Calculated properties

1. LaPdSb₂ (space group P4/nmm), (100) slab, film 6.7 angstroms in thickness: PET-OMAD-S (machine-learned potential) surface energy σ 0.77 J/m^2
2. LiBiF4 (space group I41/a), (001) surface, 11.2 Å film: DFT-HSE06 ⟨dNN⟩ 1.971 Å, distance between the top and bottom atomic planes of the slab 10.09 Å, minimum interatomic distance 1.853 Å